Computed values

1. corundum (aluminium oxide), copper substituting for aluminum (Cu(Al)), net spin 1 μB at charge +1 and 2 μB at charge 0: r2SCAN mass-weighted displacement ΔQ between the charge states (+1/0) 0.87 amu^½ Å, largest displacement of an atom between the charge states (+1/0) 0.08 Å
2. low quartz (silicon(IV) oxide), oxygen vacancy next to an oxygen vacancy (V(O)–V(O)), net spin 0 μB at charge +2 and 1 μB at charge +1: HISS (remark: one charge is never the lowest (negative U); an unsure charge correction) mass-weighted displacement ΔQ between the charge states (+2/+1) 3.22 amu^½ Å, largest displacement of an atom between the charge states (+2/+1) 0.53 Å